Simulation summary

Calculations on Sr2La2Ag2SeS5 (Cm, no. 8) with GGA-PBEsol yield a computed lowest direct bandgap of 1.009 eV.